According to DFT-HSE06, the Y–H complex (Y_Hf–Hᵢ) in baddeleyite-type hafnium oxide (charge -1, spin 1/2, about C1 symmetry, nucleus: Hf with 7 O at 2.07 to 2.25 Å, 3.19 Å from the atom with the most spin) (remark: hardly checked against measurements for such a metal; this charge is never the stable one; the orbital term is left out, and may be large; the isotropic part lacks core polarization) has a Hf-177 isotropic HFCC of -18.6 MHz and a ¹⁷⁷Hf anisotropic hyperfine parameter b (A∥ = a + 2b) of 5.91 MHz.